First-principles data

| formula | system | functional | remark | result |
|---|---|---|---|---|
| the aqueous oxidation of the Ga-Sb bond of Ga(OH)2(H2O)-SbH2 (a cluster model of GaSb) by H2O2 | 3 further explicit waters, etchant at 1 mol/L, multistep oxidation | r2SCAN-D4/SMD//B3LYP-D4 | this method missed its lab check; B3LYP-D4 and ωB97M-V disagree, so the saddle may be misplaced; the metal has fewer neighbors than in many solids, so may react far more easily than its film; the metal may hold too few waters; ωB97M-V's barriers on metals are below measured ones | per-bond log10 TST rate (rate in s⁻¹) for 1 M etchant at T = 25 °C 2.7 |
| the aqueous cleavage of the Si-H bond of Si(SiH3)F2-H (a cluster model of silicon) by water (helped by H3PO4) | 3 further explicit waters, etchant at 1 mol/L, associative path | ωB97M-V/C-PCM//B3LYP-D4 | this method missed its lab check; the change with temperature is unreliable | per-bond log10 TST rate (rate in s⁻¹) for 1 M etchant at T = 80 °C 0.7; per-bond log10 TST rate (rate in s⁻¹) for 1 M etchant at T = 160 °C 1.3 |